| Formula | Symmetry | Case | Functional | Remark | Substitution energy [eV] |
|---|---|---|---|---|---|
| GeSiTi | F222, no. 22 | Ga substitutional on Si (Ga_Si), 1 in 12 | MACE-MPA-0 (machine-learned potential) | - | 0.25 |
| AgCuTi₂ | P4mm, no. 99 | Nb substitutional on Ti (Nb_Ti) (next to 2 Ag, 4 Cu and 8 Ti), 1 in 16 | PBEsol | - | 0.46 |
| MoSe₇TeW₃ | Cm, no. 8 | In substitutional on W (In_W) (site 1 of 3), 1 in 6 | rev-vdW-DF2 | doubtful: it includes the strain energy of another functional's geometry | 3.62 |
| In | Im-3m | Ag substituting for In, 1 in 32 | PBEsol | doubtful | -0.01 |
| 2H-silicon carbide | P6₃mc, no. 186 | Ga substitutional on Si (Ga_Si), 1 in 18 | WC | doubtful: it includes the strain energy of another functional's geometry | 2.67 |
| aluminum antimonide | - | Ge substitutional on Sb (Ge_Sb), 1 in 16 | r²SCAN | - | 0.98 |
| SSeW | P-3m1, no. 164 | As substitutional on S (As_S), 1 in 8 | MACE-MPA-0 (machine-learned potential) | doubtful: it includes the strain energy of another functional's geometry | 1.81 |
| InLiO | P4/mmm | N substituting for O, 1 in 8 | PBE | - | 4.35 |
| As₂In₃Sb | P3m1, no. 156 | Sn substitutional on Sb (Sn_Sb), 1 in 4 | PBEsol+D3 | doubtful: it includes the strain energy of another functional's geometry | 0.54 |
| ordered Si₀.₁₂₅Ge₀.₈₇₅ | P3m1, no. 156 | In substitutional on Si (In_Si), 1 in 4 | PET-MAD-S 1.6 (machine-learned potential) | - | 0.37 |
| Al₃B₅N₈ | Cm, no. 8 | Ge substitutional on Al (Ge_Al) (site 1 of 3), 1 in 6 | r²SCAN | doubtful | 4.65 |
| Ti4GeSi7 | C2 | Zr substituting for Ti (site 2 of 3), 1 in 8 | PET-OMat-S (machine-learned potential) | - | 0.18 |
| MgZn5O6 | R3 | Li substituting for Zn (site 1 of 3), 1 in 20 | PET-OMAD-S (machine-learned potential) | - | -0.15 |
| S₄Se₄TaW₃ | P3m1, no. 156 | Nb substitutional on W (Nb_W) (site 3 of 3), 1 in 9 | SevenNet-0 (machine-learned potential) | doubtful: it includes the strain energy of another functional's geometry | -0.50 |
| Al₇As₅P₂ | R3m, no. 160 | Ge substitutional on As (Ge_As) (site 4 of 5), 1 in 15 | PBE | - | 1.89 |
| Ga₄N₃P | P-43m, no. 215 | Si substitutional on N (Si_N), 1 in 12 | MACE-MPA-0 (machine-learned potential) | - | 1.92 |
| Co₄NbTi | F-43m, no. 216 | Mo substitutional on Nb (Mo_Nb), 1 in 4 | PBEsol | - | 0.70 |
| ordered WS₁.₅Se₀.₅ | P3m1, no. 156 | Te substitutional on S (Te_S) (site 3 of 3), 1 in 12 | PET-OMat-S+D3(BJ) (machine-learned potential) | - | 1.41 |
| ordered ZnS₀.₆Se₀.₄ | I-4m2, no. 119 | Bi substitutional on Zn (Bi_Zn) (next to 4 S), 1 in 25 | r²SCAN | - | 3.56 |
| ordered In₁.₅Ga₀.₅O₃ | R3, no. 146 | Ti substitutional on Ga (Ti_Ga), 1 in 4 | PBE | - | -3.07 |
| MoS₂Te₂Ti | P3m1, no. 156 | Sn substitutional on Ti (Sn_Ti), 1 in 4 | r²SCAN | doubtful: it includes the strain energy of another functional's geometry | 3.72 |
| Ga₄O₈Sn | C2/m, no. 12 | Pb substitutional on Ga (Pb_Ga) (4-fold site), 1 in 8 | r²SCAN+rVV10 | doubtful: it includes the strain energy of another functional's geometry | 4.36 |
| Hg3Zn3Se3Te2S | P31m | Al substituting for Zn, 1 in 9 | PBE+D3(BJ) | doubtful: it includes the strain energy of another functional's geometry | 0.37 |
| delta′-niobium nitride | - | Zr substitutional on Nb (Zr_Nb), 1 in 18 | PBE | - | -1.04 |